Calculated properties

Q: What does LAK give for orthorhombic La3 Pd4 Si4 (Immm) (r²SCAN geometry, a < b < c setting)?
A: The mean Fermi velocity is 4.47 ×10⁵ m/s.